Calculated properties

Task: estimate the MACE-MPA-0+D3(BJ) (machine-learned potential) result for a neutral v_Se center (site 5 of 6) in Hf3ZrSe6Te2 (No. 6) (24-atom cell, from the pure elements).
Answer: formation energy 3.41 eV

Task: estimate the MACE-MPA-0 (machine-learned potential) result for a neutral v_Si center (site 1 of 4) in Ca3LaSi8 (No. 115) (24-atom cell, from the pure elements).
Answer: formation energy 0.29 eV

Task: estimate the PBEsol result for a neutral v_O center (site 2 of 4) in ordered Mg0.75Zn0.25O (No. 25) (under +0.75% of biaxial strain in the (010) plane ({0001} on the underlying hexagonal axes), 32-atom cell, from the pure elements).
Answer: formation energy 5.11 eV

Q: What does r2SCAN+rVV10 give for a neutral Sn_C center (site 1 of 3) in SnC (tin carbide) (No. 186) (48-atom cell, Sn-rich)?
A: The formation energy is 4.92 eV.

Q: What does PET-OMat-S+D3(BJ) (machine-learned potential) give for a neutral Se_S center (site 1 of 2) in GeSSe (No. 156) (24-atom cell, from the pure elements)?
A: The formation energy is 0.24 eV.

Q: What does PET-OMat-S (machine-learned potential) give for a neutral v_Y center in YSc2N3 (No. 12) (24-atom cell, from the pure elements)?
A: The formation energy is 8.75 eV.

Q: What does MACE-MPA-0 (machine-learned potential) give for a neutral v_O center in K4IrO4 (No. 87) (36-atom cell, from the pure elements)?
A: The formation energy is 3.40 eV.

Task: estimate the PBE result for a neutral v_Hf center (site 1 of 2) in Hf2MoWO10 (No. 8) (28-atom cell, from the pure elements) (remark: doubtful: it includes the strain energy of another functional's geometry).
Answer: formation energy 13.93 eV

Task: estimate the PET-OMAD-S (machine-learned potential) result for a neutral S_Mo center in ZrMoS4 (No. 187) (24-atom cell, from the pure elements) (remark: doubtful: it includes the strain energy of another functional's geometry).
Answer: formation energy 4.60 eV

Task: estimate the PBEsol result for a neutral v_Al center in cubic Laves phase cerium dialuminide (24-atom cell, Al-rich).
Answer: formation energy 2.09 eV

Task: estimate the PBE+D3(BJ) result for a neutral Se_Sn center in TiSnS3Se (No. 156) (24-atom cell, from the pure elements).
Answer: formation energy 2.00 eV

Task: estimate the r2SCAN result for a neutral v_Sb center in Nb3Sb (No. 223) (32-atom cell, Nb-rich).
Answer: formation energy 4.18 eV

Q: What does PBE give for a neutral v_S center in 2H-molybdenum disulfide (No. 194) (24-atom cell, S-rich) (remark: doubtful: it includes the strain energy of another functional's geometry)?
A: The formation energy is 2.80 eV.

Task: estimate the PBEsol result for a neutral W_Ge center in WGe2 (tungsten digermanide) (No. 139) (27-atom cell, W-rich).
Answer: formation energy 2.39 eV

Task: estimate the BLYP result for a neutral Al_Nb center (11-fold site) in AlNb2 (No. 194) (36-atom cell, Nb-rich) (remark: doubtful: it includes the strain energy of another functional's geometry).
Answer: formation energy 0.31 eV

Task: estimate the PBE result for a neutral Al vacancy in GaAlAsSb (R3m) (28-atom cell, from the pure elements).
Answer: formation energy 2.28 eV